Simulation summary

We ran rev-vdW-DF2 on Cr23C6-type Co23B6 (remark: a lower electronic state may exist; only collinear orders in a small cell were searched) and found that its net moment m per formula unit is 27.89 μ_B and its maximum atomic magnetic moment μ_max is 1.90 μ_B.
When CdI2-type VI2 (P-3m1) is calculated with r2SCAN+rVV10//rev-vdW-DF2 (remark: open d shells are described poorly without a U; only collinear orders in a small cell were searched), the net moment m per formula unit is 3 μ_B and the maximum atomic magnetic moment μ_max is 2.80 μ_B.